DFT results

Calculations on Cd17Br32 (R-3m) with r2SCAN+rVV10 yield a modulus of rigidity (G) of 10 GPa and an elastic modulus of 27 GPa.

Calculations on YNbO₃ (Pca2₁, no. 29) with r²SCAN yield a mass density of 5.98 g/cm³, an energy relative to competing phases of -29 meV/atom and a cohesive energy of 7.13 eV per atom.

With r²SCAN, we obtain for lithium gallium ditelluride (LiGaTe₂) (P4₁2₁2, no. 92) a total magnetic moment per atom of 0.0 Bohr magnetons per atom.

Calculations on Ni₂Pd₅Cu₄Au (P3̄m1, no. 164) with r²SCAN yield a formation enthalpy of -0.1 eV per atom.

Calculations on In₃C₂F (I4/mmm, no. 139) with r²SCAN yield an average volume per atom of 20 Å³ per atom.

With r2SCAN+rVV10, we obtain for IrZn2Sb (P-3m1) an average volume per atom of 18 Å³ per atom.

With r²SCAN, we obtain for chlorine(V) fluoride (ClF₅) (Pnma, no. 62) a bulk modulus K of 5 GPa.

Calculations on YGa₃N₄ (Cmc2₁, no. 36) with r²SCAN yield a formation enthalpy of -0.9 eV per atom.

With r2SCAN+rVV10, we obtain for WAsO₄ (Pmc2₁, no. 26) a formation enthalpy of -1.8 eV per atom.

With r2SCAN+rVV10, we obtain for Bi₃NbO₅ (I4mm, no. 107) a total magnetic moment per atom of 0.0 Bohr magnetons per atom.

Calculations on CuTiS₂ (Fdd2, no. 43) with r2SCAN+rVV10 yield a mass density of 4.50 g/cm³, an energy relative to competing phases of 137 meV/atom, a cohesive energy of 4.87 eV per atom and a D(EF) of 0.18 per eV per atom.

Calculations on chalcopyrite BeCN₂ with r2SCAN+rVV10 yield a modulus of rigidity (G) of 309 GPa and an elastic modulus of 709 GPa.

As measured, InSe (phase not stated) has a formation enthalpy of -118 kJ/mol (298.15 K). With r2SCAN+rVV10, we obtain for monoclinic InSe (C2/m) a formation enthalpy of -0.6 eV per atom.

In experiments on Bi2O3 (P21/c), the cohesive energy is 3.61 eV per atom (heats of formation). In experiments on Bi2O3 (α, P21/c), the density is 9.4 g/cm³ (X-ray density). With r2SCAN+rVV10, we obtain for bismuth trioxide (Bi₂O₃) (Cm, no. 8) a mass density of 8.46 g/cm³ and a cohesive energy of 3.88 eV per atom.

With r2SCAN+rVV10, we obtain for CrRuO5 (C2/c) a formation enthalpy of -1.5 eV per atom.

Calculations on Ba₄CaGe (P2₁/m, no. 11) with r²SCAN yield a mass density of 3.66 g/cm³, a cohesive energy of 2.72 eV per atom and a D(EF) of 0.57 per eV per atom.